{"formula": "gaseous TaH2F", "case": "name: fluorodihydridotantalum", "xc": "binary-encounter-Bethe (BEB) theory on Hartree-Fock orbitals with an ωB97M-V threshold", "remark": "not checked against measurements; Hartree-Fock's electronic state may differ from DFT's", "total ionization cross section at an incident electron energy of 70 eV [Å²]": 6.95, "total ionization cross section at an incident electron energy of 100 eV [Å²]": 6.74, "total ionization cross section at an incident electron energy of 200 eV [Å²]": 5.41, "total ionization cross section at an incident electron energy of 500 eV [Å²]": 3.25, "total ionization cross section at an incident electron energy of 1000 eV [Å²]": 1.99}
{"formula": "the reaction Si(CH3)2(N(C(CH3)(NCH3))(CH3))* → Me-amd* + Si(CH3)2* on Ir(111)", "case": "Me-amd: N,N'-dimethylacetamidinate", "xc": "harmonic transition-state theory on rev-vdW-DF2", "remark": "this method missed its lab check on barriers", "log10 k_fwd (s⁻¹) at 200 °C": 10.2, "log10 k_fwd (s⁻¹) at 300 °C": 10.7, "log10 k_fwd (s⁻¹) at 400 °C": 11.1, "log10(k_rev/s⁻¹) at 300 °C, per site at unit coverages": 4.8}
{"formula": "antiperovskite La3AlN", "sg": "Pm-3m", "case": "r2SCAN structure", "xc": "HSE", "remark": "without dispersion, so weakly bound layers or chains may lie too far apart", "specific Sharvin conductance, (001) plane [×10¹⁵ S/m²]": 0.290, "specific Sharvin conductance, (110) plane [×10¹⁵ S/m²]": 0.301, "specific Sharvin conductance, (111) plane [×10¹⁵ S/m²]": 0.309}
{"formula": "monoclinic (P21/c) HfO2 with Lu on 12.5% of the cation sites and Ta on 12.5% of the cation sites", "case": "stress-free, one quasi-random Hf24Lu4Ta4O64 cell", "xc": "GGA-PBEsol", "remark": "not checked against measurements", "energy difference from the polar Pca2_1 phase, E − E(Pca2_1) [meV per formula unit]": -49.0}
{"formula": "SiMe3F adsorbed on a free monolayer of MoS2", "case": "non-dissociative adsorption, θ = 0.72 nm⁻²", "xc": "r2SCAN+rVV10", "net Bader charge of the adsorbate [e]": -0.01, "vacuum level shift upon adsorption [eV]": -0.35}
{"formula": "InAs (indium monoarsenide)", "sg": "F-43m", "case": "substitutional Tl solute on the In site at a coherent (111) twin boundary, rotational twin, defect charge q = 0", "xc": "r²SCAN", "QTAIM charge of Tl in the site adjacent to the fault plane [e]": 0.45, "distance between thallium and its closest atom, for Tl on the site nearest the fault plane [angstrom]": 2.698, "Bader charge on Tl in the bulk-like region far from the fault [e]": 0.45, "shortest interatomic distance to Tl at a site far from the fault [angstrom]": 2.696, "relaxation volume Ω_rel in the bulk-like region distant from the fault [Å3]": 4.2}
{"formula": "C11b MoSi2 with P substituted on Mo sites at the (114)[1-10] symmetric tilt grain boundary", "case": "1 solute atom per 0.81 nm²", "xc": "r²SCAN", "remark": "not checked against measurements; the solute relaxes over 1 Å off that site", "min E_seg vs. substitutional solute in bulk MoSi2 (E_seg < 0: segregation favored) [eV]": -2.82}
{"formula": "Rh growth on Rh(111) by thermal ALD with cyclopentadienylrhodium dicarbonyl followed by HI and then H2", "case": "doses: 10 Pa for 2 s then 100 Pa for 10 s then 100 Pa for 10 s, with 5 s purges", "xc": "a mean-field microkinetic model on optB88-vdW//rev-vdW-DF2 (worse than guessing on published processes)", "remark": "this model missed its lab check; the model has no sink for the precursor's carbon, so any that stays limits growth; self-limited growth", "net Rh GPC at 400 °C [atoms/nm²]": 4.4}
{"formula": "the aqueous cleavage of the Si-O bond of SiF3-OSiH3 (a cluster model of SiO2) by H3PO4 with H3O⁺", "case": "3 further explicit waters, etchant at 1 mol/L, its parts already together, associative path", "xc": "r2SCAN-D4/SMD//B3LYP-D4", "remark": "this method missed its lab check; the change with temperature is unreliable; rough, as its top isn't a saddle", "lg(k/s⁻¹) per bond from Eyring theory at 80 °C and c(preassociated etchant) = 1 mol/L": 4.7, "lg(k/s⁻¹) per bond from Eyring theory at 160 °C and c(preassociated etchant) = 1 mol/L": 4.6}
{"formula": "anatase TiO2 with 1 In for Ti and 1 Ta for Ti in 8 formula units", "case": "lowest arrangement found, stress-free, space group P-42m", "xc": "r2SCAN+rVV10", "remark": "not checked against measurements", "average distance from Ti to its bonded neighbors [angstrom]": 1.955, "Ti effective coordination number": 6, "average distance from In to its bonded neighbors [angstrom]": 2.097, "In effective coordination number": 5.8, "average distance from Ta to its bonded neighbors [angstrom]": 1.960, "Ta effective coordination number": 5.7}
{"formula": "amorphous organosilicate dielectric (SiCOH) with a CH2 bridge fraction of 0.25 (model composition Si32C16O48H32)", "case": "one Kr atom, site of lowest insertion energy in one supercell, nearest atom of the unperturbed glass 3.37 Å from its center, tightest contact Kr–H 3.39 Å", "xc": "PBE0-D3(BJ) on r2SCAN+rVV10 geometries", "remark": "not checked against measurements; the glass is a bond-switching model", "E_sol (vs. free gas, < 0 if bound) [eV]": -0.32}
{"formula": "amorphous InGaZnO4 generated with a cooling rate of 3 K/ps", "case": "O atom (neighbours Ga at 1.80 Å (which has 3 O), Ga at 1.87 Å (4 O), In at 2.37 Å (5 O); 2.24 Å from the defect) at an O vacancy (charge +1; the missing O was bonded to 2 In, 1 Ga and 1 Zn; nearest metals Ga at 1.6 Å, Zn at 2.0 Å, In at 2.1 Å, In at 2.5 Å and Zn at 3.3 Å)", "xc": "r²SCAN", "remark": "not checked against measurements; a learned potential made the glass; this form is never the stable one in HSE06", "Fermi contact coupling A_iso of ¹⁷O [MHz]": -37.0, "smallest-magnitude principal value of the ¹⁷O hyperfine tensor [MHz]": -24.7, "intermediate-magnitude principal value of the ¹⁷O hyperfine tensor [MHz]": -25.1, "oxygen-17 principal hyperfine parameter A of largest magnitude [MHz]": -61.0}
{"formula": "the gas-phase ion-pair formation e⁻ + ZrCl3(OSiH3) → ZrCl3⁻ + SiH3O⁺ (rearranged) + e⁻", "xc": "ωB97M-V//ωB97X-D3(BJ)", "remark": "not checked against measurements; a ground state's spin is unsure", "thermodynamic threshold energy at 0 K [eV]": 10.36}
{"formula": "SiBr4_ads → SiBr3_ads + Br_ads on silicon-terminated tetragonal WSi2(112)", "xc": "harmonic transition-state theory on rev-vdW-DF2", "remark": "this method missed its lab check on barriers", "log10 k_fwd (s⁻¹) at 200 °C": 10.4, "log10 k_fwd (s⁻¹) at 300 °C": 10.9, "log10 k_fwd (s⁻¹) at 400 °C": 11.2, "log10(k_rev/s⁻¹) at 300 °C, per site at unit coverages": -4.3, "log10 of the reactive uptake coefficient per gas-surface collision at T = 300 °C": -1.5}
{"formula": "a 5-layer stack of WSe2 in AbA BcB CaC BcB AbA stacking", "case": "sites lettered from the bottom, anions in capitals", "xc": "DFT-LDA", "remark": "not checked against measurements", "in-plane lattice constant held at the single-layer value [angstrom]": 3.252, "potential step ΔV (upper minus lower vacuum) [mV]": 0.0, "vertical electric polarisation P_2D (upwards taken as positive) [pC/m]": 0.000}
{"formula": "amorphous In-Ga-Zn-O (In:Ga:Zn = 1:1:2)", "case": "O atom (neighbours Zn at 1.97 Å (which has 4 O), Zn at 2.01 Å (3 O), Zn at 2.03 Å (4 O), In at 2.17 Å (6 O); 3.1 Å from the defect) at an O vacancy (charge 0; the missing O was bonded to 1 Ga and 2 Zn; nearest metals Ga at 1.5 Å, Zn at 1.6 Å, Zn at 2.0 Å, Zn at 3.5 Å and Zn at 3.6 Å)", "xc": "HSE06 ΔSCF on r2SCAN geometries", "remark": "not checked against measurements; a learned potential made the glass", "O 1s XPS binding energy shift vs. the mean over O atoms in the defect-free film [eV]": -0.22}
{"formula": "the gas-phase dissociative ionization e⁻ + HfCp2H → HfCpH⁺ + Cp + 2 e⁻", "xc": "PBE0-D3(BJ)//ωB97X-D3(BJ)", "remark": "not checked against measurements", "thermodynamic threshold energy at 0 K [eV]": 10.95}
{"formula": "missing O atom near the interface of amorphous HfO2 with amorphous InGa3Zn2O8", "case": "z = 0.7 Å into amorphous InGa3Zn2O8, with z = 0 at interface 1", "xc": "r²SCAN", "remark": "one site in one model; shallow levels aren't counted; a nearby site is lower; a lower state of another sort isn't counted; a lower structure may be missing", "lowest-formation-energy charge state across the whole amorphous InGa3Zn2O8 band gap [e]": 2}
{"formula": "clean GaAs(001)(2×4)-β2", "case": "reaction H2S(g) → SH* + H* (dissociative adsorption) at the two atoms of one dimer (bare As and bare As), dimer of the uppermost layer, lateral cell area of 2.55 nm²", "xc": "RPBE//r2SCAN+rVV10", "remark": "not checked against measurements; the adsorbed state is at another site", "adsorption energy before reaction (negative if bound) [eV]": -0.20}
{"formula": "gas-phase RuO3F2 fragmenting into RuO2F2 and atomic oxygen", "xc": "r2SCAN-D4//ωB97X-D3(BJ)", "remark": "not checked against measurements", "bond cleavage energy at 0 K [eV]": 2.76}
{"formula": "methylated amorphous SiO2 (a model of SiOCH), with 2.8 Si-CH3 and 1.4 OH per nm²", "case": "reaction Mo(PhEt)2 → Mo(PhEt)* + PhEt (Mo(PhEt)2 = bis(ethylbenzene)molybdenum), 1.45 nm² cell, gas at 10 Pa", "xc": "transition-state theory on HSE06-D3(BJ)//r2SCAN+rVV10", "remark": "r2SCAN+rVV10 missed its lab check on sticking probabilities; a higher saddle may lie on the way; a lower path may exist; an approximate top, which may be no true saddle; one patch of a glass that a learned potential made; the saddle covers only part of the step; the saddle may be that of another motion; the slab may have a lower form; with estimated vibrations", "log10 of the site-normalised net rate (s⁻¹) at 150 °C, parallel reactions not considered": -23.8, "log10 of the site-normalised net rate (s⁻¹) at 250 °C, parallel reactions not considered": -19.0, "log10 of the site-normalised net rate (s⁻¹) at 350 °C, parallel reactions not considered": -15.7, "log10 of the site-normalised net rate (s⁻¹) at 450 °C, parallel reactions not considered": -13.4}
{"formula": "polar Pca2₁ HfO2 containing Ca on 6.25% of cation sites together with compensating O-site vacancies on 3.12% of O sites", "case": "zero stress, one Hf30Ca2O62 SQS supercell, best unconstrained minimum-energy path found for switching 32 f.u.", "xc": "HSE06 on r2SCAN+rVV10 geometries", "remark": "not checked against measurements", "ferroelectric switching barrier [meV per formula unit]": 36.7}
{"formula": "cyclo[CH(SiCl)CHCHCHCH] on Ru/Si-terminated RuSi(110) in the CsCl structure type", "xc": "RPBE//rev-vdW-DF2", "remark": "the same calculation in rev-vdW-DF2 missed its lab check", "formation energy referenced to gas-phase HCl, SiH4, CH4 and H2 [eV]": 5.43}
{"formula": "zinc blende gallium monophosphide", "sg": "F-43m", "case": "H interstitial (H(i)), charge 0, spin 1/2, about C3v symmetry, nucleus: Ga with 4 P at 2.37 to 2.63 Å, with the most spin", "xc": "r2SCAN on HSE06 geometries", "remark": "this charge is never the stable one", "spin-up minus spin-down electron count in the atom's Voronoi cell [electrons]": 0.261}
{"formula": "reaction Al(Me-amd)(C2H5)2* → Al(C2H5)2* + Me-amd* on Al-terminated RuAl(100)", "case": "Me-amd: N,N'-dimethylacetamidinate", "xc": "harmonic transition-state theory on rev-vdW-DF2", "remark": "this method missed its lab check on barriers", "log10 k_fwd (s⁻¹) at 200 °C": 6.7, "log10 k_fwd (s⁻¹) at 300 °C": 7.9, "log10 k_fwd (s⁻¹) at 400 °C": 8.7, "log10(k_rev/s⁻¹) at 300 °C, per site at unit coverages": 7.3, "log10 of the reactive uptake coefficient per gas-surface collision at T = 300 °C": 0.0}
{"formula": "Si(110) covered with hydrogen except at the reacting site", "case": "band of the bend of SiH bonded to three Si (4 modes per cell) at the reacting site after the step SbH3(g) → SbH2* + H* (at two bonded surface atoms (bare Si and bare Si)), 1.3 nm² surface cell", "xc": "GGA-PBEsol", "remark": "the product may have lower forms", "ω_harm (intensity-weighted mean) [cm⁻¹]": 590}
{"formula": "PCl⁺ formation from gas-phase POCl (e⁻ + POCl → PCl⁺ + O + 2e⁻)", "xc": "B2GP-PLYP-D3(BJ)//ωB97X-D3(BJ)", "remark": "not checked against measurements", "thermodynamic threshold energy at 0 K [eV]": 15.58}
{"formula": "adsorbed layer of B atoms on Pt(111)", "case": "supercell area of 1.29 nm²", "xc": "rev-vdW-DF2", "remark": "the surface itself rearranges; lies above a mixture of thinner and denser layers in rev-vdW-DF2; may be far too high, as forms that rebuild the surface were set aside", "adlayer formation energy per adsorbate at 11.7/nm², with gaseous BH3 and H2 as reference states [eV]": -1.43, "adlayer formation energy per adsorbate at 16.3/nm², with gaseous BH3 and H2 as reference states [eV]": -1.25}
{"formula": "H2O2 + InCl2(NH2)(H2O) → InCl2(ONH2)(H2O) + H2O (in water)", "case": "1 mol dm⁻³ in pure water, undissociated forms, no explicit solvent", "xc": "ωB97M-V/C-PCM//B3LYP-D4", "remark": "checked against only a few measurements", "free energy of reaction ΔGr (T = 25 °C) [kJ mol⁻¹]": -71.9}
{"formula": "SnO2 (P42/mnm) with S on 2.08% of the O sites (1.1×10²¹ cm⁻³)", "case": "periodic array of neutral dopants, at the undoped r2SCAN lattice, site symmetry m", "xc": "r²SCAN", "remark": "not checked against measurements; another form is close in energy, and other methods may prefer it", "mean radius R1 of the first coordination shell of S [angstrom]": 2.327, "d_min(S–NN) [angstrom]": 2.303, "maximum nearest-neighbor (NN) distance d_max of S [angstrom]": 2.339, "distance of S from the ideal lattice position [angstrom]": 0.47, "mean radius R1 of the replaced atom's first coordination shell in the dopant-free host [angstrom]": 2.064, "mean Δa/a0 (free cell) [%]": 0.495}
{"formula": "an isolated pair of neutral Kr and Re atoms", "case": "lowest electronic state found, relative to the separate atoms", "xc": "scalar-relativistic MP2", "remark": "not checked against measurements; lacks spin-orbit coupling, which matters here", "two-body interaction energy at 3 Å separation [eV]": 0.266, "two-body interaction energy at 3.25 Å separation [eV]": 0.110, "two-body interaction energy at 3.5 Å separation [eV]": 0.028, "two-body interaction energy at 3.75 Å separation [eV]": -0.012}
{"formula": "clean W-terminated WC(0001) surface with an adsorbed Mo_3 cluster", "case": "best structure from the search, no reaction with the substrate", "xc": "GGA-PBEsol", "remark": "the same calculation in r2SCAN+rVV10 missed its lab check", "cluster binding energy per atom vs. separated adatoms on the surface (positive = bound) [eV]": 0.35, "ΔE for detaching one adatom to infinite separation on the surface [eV]": 0.72, "formation energy per atom with respect to bulk metal [eV]": 1.16, "per-atom atomisation energy of the adsorbed cluster into gas-phase atoms, leaving the clean slab [eV]": 5.96}